First-principles data

formula & symmetry & case & functional & average volume per atom [Å^3/atom] \\
\hline
MoSi2-type Au2Al & I4/mmm & +1.6% uniaxial strain along [110] & r2SCAN+D3(BJ)-ATM & 16.3 \\